When K5Rb3Th2Se8 [P1] is calculated with SevenNet-0 (machine-learned potential), the energy of mixing from K4ThSe4 and Rb4ThSe4 in the C2/m structure is 2.739 meV/atom.